Task: estimate the MACE-MPA-0 (machine-learned potential) result for ordered CaAs<sub>0.25</sub>P<sub>2.75</sub> in P1, no. 1.
Answer: cell volume per atom 22.7 Å³ per atom

Task: estimate the HSE06 result for CrMoRu intermetallic in Imma, no. 74.
Answer: longitudinal sound velocity v<sub>l</sub> (polycrystalline) 6.625 km/s, polycrystalline transverse sound velocity 3.452 km/s and Debye temperature from elastic wave velocities 482.3 K

Q: What does AM05 give for ordered Mg<sub>0.2</sub>Cd<sub>0.8</sub>Se in R3m, no. 160?
A: The cell volume per atom is 28.7 Å³ per atom.

Task: estimate the r2SCAN result for SrHg<sub>2</sub>Al<sub>2</sub> intermetallic in I4/mmm, no. 139.
Answer: frequency of the lowest Γ-point optical mode (negative values denote imaginary frequencies) 51.17 cm-1

Q: What does rVV10 give for TiRh2 in Cmmm (remark: doubtful: it includes the strain energy of another functional's geometry)?
A: The E<sub>f</sub> is -0.65 eV per atom.

Task: estimate the PBEsol result for the magnesium zirconium oxide Mg<sub>2</sub>ZrO<sub>4</sub> in Imma, no. 74.
Answer: Debye temperature from elastic wave velocities 599.0 K

Q: What does r2SCAN give for AlBN<sub>2</sub> in Pmc2<sub>1</sub>, no. 26 (at 2 GPa)?
A: The a is 2.817 Å, the b-axis lattice constant is 4.993 Å, the unit-cell edge length c is 4.544 Å, the mass per unit volume is 3.420 g/cm3, the avg. NN distance r<sub>NN</sub> is 1.655 Å and the smallest first-neighbour distance of aluminum is 1.831 Å.

Task: estimate the B1WC result for RbLiSO<sub>4</sub> in F-43m, no. 216.
Answer: calculated minimum direct band gap 6.745 eV

Q: What does r2SCAN give for Ba2CuO3 in Immm?
A: The a is 3.801 Å, the b-axis lattice constant is 4.117 Å, the unit-cell edge length c is 13.05 Å, the mass per unit volume is 6.281 g/cm3 and the avg. NN distance r<sub>NN</sub> is 2.195 Å.

Task: estimate the SevenNet-0+D3(BJ) (machine-learned potential) result for Cd<sub>2</sub>Mg<sub>4</sub>SOTe<sub>4</sub> in C2, no. 5.
Answer: shear modulus (VRH average) 11.02 GPa, VRH Young's modulus 30.56 GPa, VRH Poisson's ratio 0.386, longitudinal sound velocity v<sub>l</sub> (polycrystalline) 3.670 km/s, polycrystalline transverse sound velocity 1.582 km/s and Debye temperature from elastic wave velocities 175.9 K

Q: What does PBEsol give for Nowotny–Juza LiZnP?
A: The frequency of the lowest Γ-point optical mode (negative values denote imaginary frequencies) is 238.2 cm-1.

Q: What does LDA+U give for the sodium vanadium oxide Na<sub>3</sub>VO<sub>4</sub> in P-43m, no. 215?
A: The frequency of the lowest Γ-point optical mode (negative values denote imaginary frequencies) is 124.7 cm-1.

Task: estimate the MACE-MPA-0 (machine-learned potential) result for ordered MnAl<sub>0.75</sub>In<sub>0.25</sub> in I4/mmm, no. 139 (remark: doubtful: it relaxed to a cell whose proportions differ from the given one's by over 8%).
Answer: shear modulus (VRH average) 62.43 GPa, VRH Young's modulus 161.4 GPa, ω<sub>max</sub>(Γ) of the simulation cell 300.0 cm-1, energy relative to the composition-weighted average of MnAl and MnIn in their P4/mmm forms 63.53 meV per atom, VRH Poisson's ratio 0.293 and longitudinal sound velocity v<sub>l</sub> (polycrystalline) 5.962 km/s

Task: estimate the r2SCAN result for the lithium vanadium fluoride LiVF<sub>6</sub> in C2/m, no. 12.
Answer: calculated band gap E<sub>g</sub> 3.43 eV

Q: What does r2SCAN give for BaTeF6 in Fm-3m?
A: The E<sub>f</sub> is -2.91 eV per atom.

Task: estimate the WC result for C40 TaGe<sub>2</sub>.
Answer: calculated band gap E<sub>g</sub> 0.00 eV
In experiments on it, the band gap is 0 eV (C40, a metal, no gap).

Q: What does PBEsol+SOC give for YHfAl<sub>6</sub> intermetallic in P-6m2, no. 187?
A: The density of states N(E) averaged over approximately E<sub>F</sub> ± 0.2 eV is 0.288 states/eV per atom.

Task: estimate the MACE-MPA-0+D3(BJ) (machine-learned potential) result for SiGe3O8 in P1.
Answer: ω<sub>max</sub>(Γ) of the simulation cell 975.1 cm-1

Task: estimate the MACE-MPA-0 (machine-learned potential) result for ordered Sc<sub>0.5</sub>In<sub>0.5</sub>ZrN<sub>2</sub> in Cmmm, no. 65 (remark: without LO-TO splitting).
Answer: highest phonon wavenumber at q = 0 (without LO–TO splitting) 435 cm-1

Task: estimate the PBEsol result for Al<sub>3</sub>AsSb<sub>2</sub> in I-4m2, no. 119 (+3% uniaxial strain along [001], other dimensions held).
Answer: calculated minimum direct band gap 0.770 eV

Q: What does PBEsol give for Ag<sub>3</sub>PdCu<sub>2</sub>Sn<sub>2</sub> intermetallic in Amm2, no. 38?
A: The frequency of the lowest Γ-point optical mode (negative values denote imaginary frequencies) is 68.48 cm-1, the electron-phonon coupling constant λ is 0.488 and the average distance an electron travels between collisions at 300 K is 7.684 nm.

Q: What does PBEsol give for the sodium calcium lanthanum bromide NaCaLaBr<sub>6</sub> in P3, no. 143?
A: The c<sub>33</sub> is 48.57 GPa, the c<sub>44</sub> is 21.60 GPa, the VRH Poisson's ratio is 0.313, the longitudinal sound velocity v<sub>l</sub> (polycrystalline) is 3.458 km/s, the polycrystalline transverse sound velocity is 1.804 km/s and the Debye temperature from elastic wave velocities is 200.0 K.

Task: estimate the PET-OMAD-S (machine-learned potential) result for the tantalum niobium carbide Ta<sub>5</sub>NbC<sub>3</sub> in Cm, no. 8.
Answer: shear modulus (VRH average) 134.0 GPa, VRH Young's modulus 342.7 GPa, ω<sub>max</sub>(Γ) of the simulation cell 689.2 cm-1, energy relative to the composition-weighted average of Nb<sub>2</sub>C and Ta<sub>2</sub>C in their P-31m forms -2.655 meV per atom, VRH Poisson's ratio 0.279 and longitudinal sound velocity v<sub>l</sub> (polycrystalline) 5.596 km/s

Q: What does r2SCAN give for PbB<sub>2</sub>ZrO<sub>6</sub> in R-3, no. 148?
A: The calculated band gap E<sub>g</sub> is 4.51 eV.

Q: What does HSE06 give for MnCu5 in Cmmm?
A: The frequency of the lowest Γ-point optical mode (negative values denote imaginary frequencies) is 135.7 cm-1.

Q: What does r²SCAN+D3(BJ) give for BaSeSO6 in R3 (+0.8% biaxial strain in the (0001) plane)?
A: The cell volume per atom is 22.7 Å³ per atom.

Task: estimate the PBEsol result for Au<sub>2</sub>Ni<sub>3</sub> intermetallic in I4/mmm, no. 139 (at 3 GPa).
Answer: cell volume per atom 12.8 Å³ per atom

Q: What does PBEsol give for Hf2SnGeO8 in Cmmm?
A: The E<sub>f</sub> is -2.67 eV per atom.

Q: What does HSE06 give for Ta<sub>7</sub>Al intermetallic in Cmmm, no. 65?
A: The cell volume per atom is 17.8 Å³ per atom.

Task: estimate the PBEsol result for CaPd<sub>2</sub>AgZn<sub>2</sub> intermetallic in P-3m1, no. 164.
Answer: E<sub>f</sub> -0.42 eV per atom

Q: What does TM give for InBi in F-43m?
A: The density of states N(E) averaged over approximately E<sub>F</sub> ± 0.2 eV is 0.074 states/eV per atom.

Task: estimate the PBEsol result for Ga<sub>4</sub>AlAs<sub>2</sub>N<sub>3</sub> in P1, no. 1.
Answer: shear modulus (VRH average) 68.59 GPa, VRH Young's modulus 173.6 GPa, ω<sub>max</sub>(Γ) of the simulation cell 602.3 cm-1, energy relative to the composition-weighted average of Ga<sub>4</sub>AlN<sub>5</sub> and Ga<sub>4</sub>AlAs<sub>5</sub> in their I-4 forms 187.0 meV per atom, VRH Poisson's ratio 0.265 and hardness (Vickers, empirical estimate) 10.36 GPa